Computed values

compound	symmetry	system	functional	remark	magnetic moment per atom [μB per atom]	expt.
TiTa$_{4}$Fe$_{5}$	P4/mmm, #123	(001)-plane biaxial strain: +2.4%, cell clamped out of plane	r²SCAN	doubtful	0.41	-
FePSe	Immm, #71	in the unit cell of TiPSe	MS0	-	0.76	-
Sc$_{2}$Ni$_{9}$Ga	P4/mmm, #123	(001) in-plane biaxial strain of +2.4%	HSEsol	-	0.21	-
SrVF6	R-3m	on the lattice of BaVF6	LDA	-	0.12	-
Na$_{2}$LiFeH$_{6}$	P$\bar{3}$m1, #164	parallel spin alignment	LDA	-	0.10	-
Ni2Co7	Immm	on the lattice of Ni2Cu7	optPBE-vdW	-	1.41	-
Co$_{3}$PdPtNi$_{3}$	Fmmm, #69	-	MVS	-	1.16	-
FeCoAl$_{2}$	P4/mmm, #123	-	r²SCAN-L	-	0.12	-
MnAu2	C2/m	on the lattice of MnPd2	PBEsol	-	0.00	unstrained MnAu2 (I4/mmm): saturation moment per atom 1.16 μB (in a saturating field, field-induced ferromagnetic state, above 20 kOe)
GaPdMn$_{2}$N	P4/mmm, #123	-	LDA (VWN)	not the ground state	0.79	-
SrBiFeNbO$_{6}$	R3, #146	(0001) in-plane biaxial strain of -1.5%	rSCAN	-	0.40	-
Gd$_{2}$Co$_{2}$B$_{3}$C	P1, #1	-	PBEsol	-	1.73	-
CrPt6Au	P4/mmm	spins ferromagnetic	mBEEF	-	0.34	-
Fe$_{3}$Au$_{5}$CoNi	Pm, #6	in the unit cell of Fe$_{3}$Pt$_{5}$CoNi	TM	-	1.11	-
MnAlCl$_{6}$	C2/m, #12	-	HSE06	-	0.50	-
TiTaNiGa$_{5}$	P4/mmm, #123	in the unit cell of TiTaNiAl$_{5}$	TM	-	0.13	-